First-principles data

## V3B2 (P4/mbm), Cd substituting for V (12-fold site), 1 in 18
DFT-HSE06 results
substitution energy: 3.70 eV

## L12 TiPd3, Zn_Pd, 1 of 24 replaced
DFT-HSE06 results
substitution energy: 1.37 eV

## TiSn2S2Se4 (P-3m1), Cl substituting for Se (next to 3 Ti), 1 in 16
HSE06+D3(BJ) results
remark: doubtful: it includes the strain energy of another functional's geometry
substitution energy: -0.45 eV

## Sn2AsTe (P-3m1), Se substituting for Te (site 2 of 2), 1 in 9
DFT-HSE06 results
substitution energy: -0.23 eV

## monoclinic In3GaSb4 (Cm), Sn_Sb (site 6 of 8), 1 of 24 replaced
PET-MAD-S 1.6 (machine-learned potential) results
substitution energy: 0.82 eV

## cubic KTaO3, Y_Ta, 1 of 7 replaced
DFT-r2SCAN results
substitution energy: 3.82 eV

## trigonal HfPd3Al2 (P-3m1), Au_Pd (next to 7 Al, 1 Hf and 6 Pd), 1 of 18 replaced
DFT-r2SCAN results
substitution energy: 0.94 eV

## Zr3Ta2C5 (C2/m), W substituting for Ta, 1 in 6
vdW-DF-cx results
remark: doubtful: it includes the strain energy of another functional's geometry
substitution energy: 1.57 eV

## orthorhombic Ti3NbGe8 (C222), Zr_Ti (site 2 of 2), 1 of 6 replaced
DFT-PBEsol results
substitution energy: -0.25 eV

## stannite Cu2CdSnSe4 (I-42m), Pb substituting for Cu, 1 in 8
DFT (LDA) results
remark: doubtful: it includes the strain energy of another functional's geometry
substitution energy: 1.18 eV

## palmierite-type Ba3Nb2O8, Lu_Ba (6-fold site), 1 of 12 replaced
DFT-HSE06 results
remark: doubtful: it includes the strain energy of another functional's geometry
substitution energy: 2.19 eV

## rhombohedral In3Bi3S8 (R-3m), Pb_In (6-fold site), 1 of 6 replaced
PET-OMAD-S (machine-learned potential) results
substitution energy: -0.14 eV

## trigonal Rb2LiAlF6 (P-3m1), In_Al, 1 of 6 replaced
SevenNet-0 (machine-learned potential) results
substitution energy: 4.66 eV

## monoclinic Nb3B4 (C2/m), F_B (9-fold site), 1 of 20 replaced
DFT-HSE06 results
substitution energy: 1.26 eV

## InAl3As3Sb (Pm), Sn substituting for Al (next to 4 As), 1 in 12
PET-OMat-S (machine-learned potential) results
substitution energy: 1.02 eV

## cubic Ba2CuPoO6 (Fm-3m), Te_Po, 1 of 4 replaced
PET-MAD-S 1.6 (machine-learned potential) results
substitution energy: -1.73 eV

## hexagonal V4AuC2S (P-6m2), Ti_V (site 2 of 2), 1 of 16 replaced
r²SCAN+rVV10 results
substitution energy: -0.88 eV

## rhombohedral Ga2O3 (R3m), Si_Ga (5-fold site), 1 of 14 replaced
WC results
remark: doubtful: it includes the strain energy of another functional's geometry
substitution energy: -1.76 eV

## hexagonal W2MoTe6 (P-6m2), Bi_Mo, 1 of 4 replaced
MACE-MPA-0 (machine-learned potential) results
remark: doubtful: it includes the strain energy of another functional's geometry
substitution energy: 3.21 eV

## tetragonal Ba3SiO5 (I4/mcm), Nb_Si, 1 of 4 replaced
DFT-PBEsol results
substitution energy: 3.43 eV

## tetragonal Ru5NiAl6 (P4/mmm), Fe_Ru (site 3 of 3), 1 of 20 replaced
r²SCAN+rVV10 results
substitution energy: 0.94 eV

## orthorhombic MgY2Rh4P3 (C222), Hf_Y, 1 of 6 replaced
DFT-PBEsol results
remark: doubtful: it relaxed to a cell whose proportions differ from the given one's by over 8%
substitution energy: 1.04 eV

## orthorhombic AsS (P2_12_12_1), Se_S (site 1 of 2), 1 of 16 replaced
r²SCAN+D3(BJ) results
substitution energy: 0.21 eV

## Sc2Rh3Sn2 (R3m), Si substituting for Sn (11-fold site), 1 in 8
r²SCAN+SOC results
substitution energy: 0.23 eV

## rhombohedral Ba2BiTaO6, Pd_Bi, 1 of 4 replaced
DFT-r2SCAN results
remark: doubtful
substitution energy: 2.30 eV

## rhombohedral RhPd3As8 (R-3), Au_Pd, 1 of 6 replaced
optB88-vdW results
remark: doubtful: it includes the strain energy of another functional's geometry
substitution energy: 0.69 eV

## PtPd5GeSi2 (Amm2), Cu substituting for Pd (site 3 of 3), 1 in 20
PET-OMat-S (machine-learned potential) results
substitution energy: 0.82 eV

## rhombohedral Ba3UAgS6 (R-3c), Cd_Ag, 1 of 4 replaced
DFT-PBEsol results
substitution energy: -0.06 eV

## monoclinic Ru2As3P (Pm), Bi_P, 1 of 4 replaced
PET-MAD-S 1.6 (machine-learned potential) results
substitution energy: 1.87 eV

## rhombohedral CdS (R3m), Se_S (site 3 of 3), 1 of 12 replaced
DFT-PBEsol results
substitution energy: 0.20 eV

## orthorhombic CaSb2 (Fddd), Bi_Sb (next to 4 Ca and 8 Sb), 1 of 16 replaced
MACE-MPA-0 (machine-learned potential) results
substitution energy: 0.09 eV

## B20 PtAl (P213), Ge substituting for Al, 1 in 16
OFR2 results
remark: doubtful: it includes the strain energy of another functional's geometry
substitution energy: 1.54 eV